DFT results

crystal; system; method; remark; log10 k_des(200 °C) in s⁻¹; log10 k_des(300 °C) in s⁻¹; log10 k_des(400 °C) in s⁻¹
Al(acac)(CH₃)₂ on the Mo(111) surface; acac: acetylacetonate; detailed balance with unit sticking on rev-vdW-DF2; this method missed its lab check on binding energies; -12.3; -6.7; -2.7
MoI₄/t-MoSi₂(112) (Si-terminated); -; detailed balance with unit sticking on r²SCAN+rVV10//rev-vdW-DF2; "the same calculation in rev-vdW-DF2 missed its lab check on binding energies; some starts fell apart, so it may be short-lived"; -18.0; -11.7; -7.3